First-principles data

| Formula | Space group | Case | Method | Remark | Work function [eV] |
|---|---|---|---|---|---|
| VNb2ZrN4(100) slab | Imm2, #44 | slab thickness = 7.4 Å | PBEsol | - | 3.83 |
| RuMn4Nb5(110) slab | P4/mmm, #123 | slab thickness = 8.6 Å | HISS | doubtful: the cells may be in different spin or electronic states, so their differences needn't come from the stated change | 4.72 |
| Pd3MgP | - | film with its surfaces parallel to the (010) planes, thickness ≈ 8 Å, indices referred to the ordered cell | PBEsol | - | 4.54 |
| NbSiC2(100) slab | Pmn21, #31 | slab thickness = 4.8 Å | HSE06 | - | 4.37 |
| Zn3Cu2Ni(110) slab | P4/mmm, #123 | slab thickness = 3.7 Å | PBEsol | - | 4.40 |
| AlRu6Ti5(001) slab | Immm, #71 | slab thickness = 6.4 Å | PBEsol | - | 4.82 |
| Pd2La3Si2N3(100) slab | I4/mmm, #139 | slab thickness = 5.8 Å | r²SCAN+SOC | - | 2.72 |
| Sr2IrGa2 | C2/m | (010) surface, 8.7 Å film | HSE06 | - | 3.00 |